First-principles data

| formula | symmetry | case | method | remark | DOS near EF (about ±0.2 eV) [states/eV per atom] |
|---|---|---|---|---|---|
| AuPtCaSr | - | (110) slab, approximately 8 Å thick | DFT (r2SCAN) | doubtful | 0.408 |
| La2ZnIn | P4/mmm | (110) surface, 10.6 Å film | rev-vdW-DF2 | doubtful: the cells may differ in a second way, such as a distortion that only some of them made, so their differences needn't come from the stated change | 0.913 |